Simulation summary

Task: estimate the DFT-PBEsol result for the point defect Sn_Sb (8-fold site) in USb2 [P4/nmm] (on 1 of 16 sublattice sites).
Answer: substitution energy 0.17 eV

Task: estimate the HSEsol result for the (010) surface plane of SrBiO2Cl [P2_1/m] (4.2 Å thick layer) (remark: doubtful: it includes the strain energy of another functional's geometry).
Answer: surface energy per unit area 0.46 J/m²

Q: What does r2SCAN+rVV10 give for the point defect Nb_Ti (site 4 of 4) in Magnéli phase Ti4O7 (on 1 of 16 sublattice sites)?
A: The mean density of states in a window of roughly ±0.4 eV centred on E_F is 0.467 states/eV per atom, the DOS spin polarization near E_F is 24.33 %, the total spin magnetic moment of the cell is 3.214 μ_B and the max. atomic spin moment m_s is 0.421 μ_B.

Task: estimate the DFT-r2SCAN result for the (111) surface plane of Cu3Au-type TiIr3 (8.9 Å thick layer).
Answer: mean density of states in a window of roughly ±0.2 eV centred on E_F 1.130 states/eV per atom